Ru4GeSi3 [R3] | PBEsol | volumetric mass density: 8.823 g/cm³ | ⟨dNN⟩: 2.396 Å | cell length a: 6.658 Å | unit-cell parameter c: 8.254 Å | Ru-site bond length averaged over the 13 nearest neighbours: 2.704 Å
Mg7Zn [P-6m2] | PBEsol | V/N: 21.1 Å3/atom